Within r²SCAN+U+rVV10, KLiFeCl4 in P21, no. 4 is found to have a calculated energy gap of 3.2 eV. Sc5Cu4Al in P4/mmm was studied in DFT (r2SCAN), where its calculated energy gap equals 0.0 eV. Within hybrid DFT (HSE06), HfNH in F-43m, no. 216 is found to have a calculated energy gap of 3.0 eV. CeV2O5 in Cmcm, no. 63 was studied in hybrid DFT (HSE06), where its calculated energy gap equals 0.7 eV. Within r²SCAN+rVV10, Cs4AcU3Se8 in R-3m, no. 166 is found to have a calculated energy gap of 0.1 eV. C4H7KO6 in Cc, no. 9 was studied in hybrid DFT (HSE06), where its calculated energy gap equals 6.4 eV. Within hybrid DFT (HSE06), Ag2PbRuBr8 in P2/m, no. 10 is found to have a calculated energy gap of 0.5 eV. Within hybrid DFT (HSE06), KPO3 in Pnma, no. 62 is found to have a calculated energy gap of 6.8 eV. AgPu2S4 in Fd-3m, no. 227 was studied in r²SCAN+rVV10, where its calculated energy gap equals 0.0 eV. Within DFT (r2SCAN), HfCu5Au6 in Immm, no. 71 is found to have a calculated energy gap of 0.0 eV. Pb2PoS in R-3m was studied in hybrid DFT (HSE06), where its calculated energy gap equals 0.7 eV. Within r²SCAN+rVV10, K4PaPu3S8 in R-3m, no. 166 is found to have a calculated energy gap of 0.0 eV. Ag2CoV2Te6 in C2/m was studied in hybrid DFT (HSE06), where its calculated energy gap equals 0.0 eV. SrEuCu2Sn4 in Amm2 was studied in DFT (r2SCAN), where its calculated energy gap equals 0.0 eV. Within hybrid DFT (HSE06), Ba3Er2O5F2 in I4/mmm, no. 139 (remark: 4f levels left out) is found to have a calculated energy gap of 5.2 eV. Within hybrid DFT (HSE06), Au2Si in C2/m, no. 12 is found to have a calculated energy gap of 0.0 eV. Within hybrid DFT (HSE06), Cs4Sr3F10 in I4/mmm is found to have a calculated energy gap of 7.9 eV. Within hybrid DFT (HSE06), RbGe3TaO9 in P-6c2, no. 188 is found to have a calculated energy gap of 5.5 eV. Within hybrid DFT (HSE06), Ce2PrTbN4 in P2/m, no. 10 (remark: 4f levels left out) is found to have a calculated energy gap of 0.0 eV. Within hybrid DFT (HSE06), CdAl4Sb4S in R3m, no. 160 is found to have a calculated energy gap of 1.4 eV. CsPb in I41/acd, no. 142 was studied in DFT (r2SCAN), where its calculated energy gap equals 0.7 eV. Within hybrid DFT (HSE06), C13H14Cl2N2Zn in P21/m, no. 11 is found to have a calculated energy gap of 4.8 eV. RbSbP2S6 in P21, no. 4 was studied in hybrid DFT (HSE06), where its calculated energy gap equals 3.1 eV. Within hybrid DFT (HSE06), Cs2Ni2PtSe4 in Fmmm, no. 69 is found to have a calculated energy gap of 1.9 eV.